DFT results

With r2SCAN+rVV10, we obtain for trigonal O₅Pa₂S₂Zr (P3m1) a heat of formation of -3.23 eV per atom.
Calculations on Pd2Sn3Bi (R3m) with r²SCAN yield a heat of formation of -0.28 eV per atom.
Calculations on MgVF4 (I41md) with r2SCAN+U yield a heat of formation of -3.42 eV per atom.
Calculations on tetragonal CuFe2O4 (I41/amd) with r²SCAN yield a heat of formation of -1.31 eV per atom. In the lab, CuFe2O4 (phase not stated) shows a formation enthalpy of -230.69 kcal/mol (single crystal, 298 K).